- TiV5W2 (space group I4/mmm): PET-MAD-S 1.6 (machine-learned potential) C<sub>44</sub> 34.91 GPa, ν (Hill average) 0.385, polycrystalline longitudinal sound velocity 4.705 km/s, polycrystalline shear wave velocity 2.036 km/s, elastic Debye temperature θ<sub>D</sub> 280.8 K
- cubic Sn<sub>2</sub>Ni (space group Fm-3m): PBEsol C<sub>44</sub> 28.33 GPa, intraband plasma frequency ω<sub>p</sub> (isotropic average) 6.311 eV, orientationally averaged ρλ figure of merit 11.32 10⁻¹⁶ Ω m², ν (Hill average) 0.336, polycrystalline longitudinal sound velocity 4.149 km/s, polycrystalline shear wave velocity 2.060 km/s
- hexagonal Au<sub>2</sub>Ni<sub>3</sub>Y (space group P6/mmm): MACE-MPA-0 (machine-learned potential) C<sub>44</sub> 50.91 GPa, ν (Hill average) 0.311, polycrystalline longitudinal sound velocity 4.439 km/s, polycrystalline shear wave velocity 2.326 km/s, elastic Debye temperature θ<sub>D</sub> 304.5 K
- Ru2CuZn (space group P4mm): PET-MAD-S 1.6 (machine-learned potential) C<sub>44</sub> 126.4 GPa, ν (Hill average) 0.305, polycrystalline longitudinal sound velocity 5.239 km/s, polycrystalline shear wave velocity 2.775 km/s, elastic Debye temperature θ<sub>D</sub> 392.1 K
- hexagonal Na<sub>2</sub>HfF<sub>6</sub> (sodium hexafluorohafnate(IV)) (space group P-62m): PET-MAD-S 1.6 (machine-learned potential) C<sub>44</sub> 28.91 GPa, ν (Hill average) 0.298, polycrystalline longitudinal sound velocity 4.578 km/s, polycrystalline shear wave velocity 2.456 km/s, elastic Debye temperature θ<sub>D</sub> 366.8 K
- tetragonal In<sub>3</sub>Co<sub>2</sub>Ni (space group P4/mmm): PET-OMat-S (machine-learned potential) C<sub>44</sub> 65.76 GPa, ν (Hill average) 0.350, polycrystalline longitudinal sound velocity 4.220 km/s, polycrystalline shear wave velocity 2.024 km/s, elastic Debye temperature θ<sub>D</sub> 272.4 K
- Ga3Al2P4Sb (space group R3m): MACE-MPA-0 (machine-learned potential) C<sub>44</sub> 33.49 GPa, ν (Hill average) 0.297, estimated Vickers hardness (empirical correlation) 5.421 GPa, polycrystalline longitudinal sound velocity 5.723 km/s, polycrystalline shear wave velocity 3.078 km/s, elastic Debye temperature θ<sub>D</sub> 363.5 K
- tetragonal Ag<sub>3</sub>Mg<sub>2</sub>Ca (space group P4/mmm): PET-OMat-S (machine-learned potential) C<sub>44</sub> 29.42 GPa, ν (Hill average) 0.317, polycrystalline longitudinal sound velocity 3.820 km/s, polycrystalline shear wave velocity 1.978 km/s, elastic Debye temperature θ<sub>D</sub> 239.4 K